{"compound": "YScInN3", "space_group": "Pmmn", "system": "Pb substituting for In, 1 in 8", "method": "r2SCAN", "length of lattice vector a [Å]": 3.330, "cell parameter along the b axis [Å]": 4.734, "c [Å]": 9.933, "mean dopant-site bond length (CN = 6) [Å]": 2.460, "volume change per atom [%]": 1.112}
{"compound": "HfSiC2", "space_group": "P-4m2, tetragonal", "system": "phosphorus-on-silicon substitution, substituted fraction x = 1/8", "method": "r2SCAN", "length of lattice vector a [Å]": 3.269, "c [Å]": 4.861, "mean dopant-site bond length (CN = 4) [Å]": 1.845, "volume change per atom [%]": -0.579}
{"compound": "Rb2KAu3Bi2", "space_group": "R-3m, rhombohedral", "system": "tin-on-bismuth substitution, substituted fraction x = 1/8", "method": "r2SCAN", "length of lattice vector a [Å]": 6.522, "c [Å]": 22.33, "mean dopant-site bond length (CN = 3) [Å]": 2.650, "volume change per atom [%]": 0.686}
{"compound": "Sr3ZnPtO6", "space_group": "R-3c", "system": "Sb substituting for Pt, 1 in 4", "method": "r2SCAN", "length of lattice vector a [Å]": 9.664, "c [Å]": 11.26, "mean dopant-site bond length (CN = 6) [Å]": 1.990, "volume change per atom [%]": 1.453}
{"compound": "ordered Hf0.125Zr0.875N", "space_group": "C2/m, monoclinic", "system": "selenium-on-nitrogen substitution (site 4 of 4), substituted fraction x = 1/24", "method": "r2SCAN", "length of lattice vector a [Å]": 5.660, "cell parameter along the b axis [Å]": 3.265, "c [Å]": 21.45, "mean dopant-site bond length (CN = 6) [Å]": 2.589, "volume change per atom [%]": 2.838}
{"compound": "Fe2Pt5Pd5", "space_group": "C2/m, monoclinic", "method": "r2SCAN", "length of lattice vector a [Å]": 11.64, "cell parameter along the b axis [Å]": 3.871, "c [Å]": 8.741}
{"compound": "Ag5Sn", "space_group": "R32", "system": "Mg substituting for Ag (next to 10 Ag and 2 Sn), 1 in 20", "method": "r2SCAN", "length of lattice vector a [Å]": 5.122, "c [Å]": 14.48, "mean dopant-site bond length (CN = 12) [Å]": 2.960, "volume change per atom [%]": 0.423}
{"compound": "Mg2Zn5S7", "space_group": "R3m", "system": "Ag substituting for Mg (site 2 of 2), 1 in 6", "method": "r2SCAN", "length of lattice vector a [Å]": 3.848, "c [Å]": 66.97, "mean dopant-site bond length (CN = 4) [Å]": 2.486, "volume change per atom [%]": 0.085}
{"compound": "CdHg2ZnS4", "space_group": "C2", "method": "r2SCAN", "length of lattice vector a [Å]": 8.180, "cell parameter along the b axis [Å]": 11.53, "c [Å]": 5.785, "volumetric mass density [g/cm3]": 6.085, "mean nearest-neighbour distance [Å]": 2.422, "average distance from Hg to its 4 nearest neighbors [Å]": 2.571}
{"compound": "HfTaNb", "space_group": "P3m1", "method": "r2SCAN", "length of lattice vector a [Å]": 4.737, "c [Å]": 2.972}
{"compound": "lanthanum yttrium oxide (LaYO3)", "space_group": "P-6m2, hexagonal", "system": "zirconium-on-lanthanum substitution, substituted fraction x = 1/6", "method": "r2SCAN", "length of lattice vector a [Å]": 6.080, "c [Å]": 3.130, "mean dopant-site bond length (CN = 6) [Å]": 2.174, "volume change per atom [%]": -3.102}
{"compound": "IrRhCo2", "space_group": "I-4m2, tetragonal", "method": "PBEsol", "length of lattice vector a [Å]": 3.610, "c [Å]": 7.383}
{"compound": "MnCl2Br2", "space_group": "P-1, triclinic", "system": "bismuth-on-manganese substitution, substituted fraction x = 1/6", "method": "r2SCAN+rVV10", "length of lattice vector a [Å]": 6.208, "cell parameter along the b axis [Å]": 6.723, "c [Å]": 7.110, "mean dopant-site bond length (CN = 6) [Å]": 2.780, "volume change per atom [%]": 5.427}
{"compound": "Hf4ZrS10", "space_group": "P-3m1", "system": "Lu substituting for Hf (site 1 of 2), 1 in 12", "method": "r2SCAN+D3(BJ)", "length of lattice vector a [Å]": 3.651, "c [Å]": 29.06, "mean dopant-site bond length (CN = 6) [Å]": 2.627, "volume change per atom [%]": -0.250}
{"compound": "ScGa3Al3N7", "space_group": "Cm", "method": "r2SCAN", "length of lattice vector a [Å]": 10.54, "cell parameter along the b axis [Å]": 3.175, "c [Å]": 9.546}
{"compound": "ordered Cs1.5Rb0.5CdPb", "space_group": "Pm, monoclinic", "system": "thallium-on-lead substitution (site 2 of 2), substituted fraction x = 1/8", "method": "HSE06", "length of lattice vector a [Å]": 7.402, "cell parameter along the b axis [Å]": 7.096, "c [Å]": 7.632, "mean dopant-site bond length (CN = 2) [Å]": 2.906, "volume change per atom [%]": 0.341}
{"compound": "Ga2S2Te", "space_group": "I4_1md, tetragonal", "system": "silver-on-gallium substitution, substituted fraction x = 1/12", "method": "r2SCAN", "length of lattice vector a [Å]": 7.230, "c [Å]": 10.34, "mean dopant-site bond length (CN = 4) [Å]": 2.610, "volume change per atom [%]": 3.529}
{"compound": "Cd5ZnS3Te3", "space_group": "Cm, monoclinic", "system": "mercury-on-cadmium substitution (site 2 of 5), substituted fraction x = 1/15", "method": "r2SCAN", "length of lattice vector a [Å]": 16.18, "cell parameter along the b axis [Å]": 4.355, "c [Å]": 10.19, "mean dopant-site bond length (CN = 4) [Å]": 2.669, "volume change per atom [%]": 0.130}
{"compound": "ordered Ga0.75Al0.25Te0.25Se0.75", "space_group": "P3m1, trigonal", "system": "antimony-on-tellurium substitution (next to 3 Al), substituted fraction x = 1/6", "method": "r2SCAN+D3(BJ)", "length of lattice vector a [Å]": 3.819, "c [Å]": 32.88, "mean dopant-site bond length (CN = 3) [Å]": 2.640, "volume change per atom [%]": -0.545}
{"compound": "MgSc3Ru2", "space_group": "P4/mmm", "method": "r2SCAN", "length of lattice vector a [Å]": 3.239, "c [Å]": 10.80}
{"compound": "CuGa3As2Se2", "space_group": "P-4m2, tetragonal", "method": "r2SCAN", "length of lattice vector a [Å]": 3.980, "c [Å]": 11.27}
{"compound": "Sn3Se2S2", "space_group": "P-1, triclinic", "method": "PBEsol", "length of lattice vector a [Å]": 3.896, "cell parameter along the b axis [Å]": 6.742, "c [Å]": 7.779, "volumetric mass density [g/cm3]": 5.261, "mean nearest-neighbour distance [Å]": 2.718, "average distance from Se to its 5 nearest neighbors [Å]": 2.919}
{"compound": "CsAuZnSe2", "space_group": "Cmme", "system": "Al substituting for Zn, 12.5% Al", "method": "r2SCAN", "length of lattice vector a [Å]": 6.320, "cell parameter along the b axis [Å]": 13.76, "c [Å]": 6.748, "mean dopant-site bond length (CN = 4) [Å]": 2.422, "volume change per atom [%]": 0.190}
{"compound": "inverse Heusler Mn2CoGe", "space_group": "F-43m, cubic", "system": "lead-on-germanium substitution, substituted fraction x = 1/8", "method": "PBEsol", "remark": "doubtful", "length of lattice vector a [Å]": 5.697, "mean dopant-site bond length (CN = 8) [Å]": 2.589, "volume change per atom [%]": 2.639}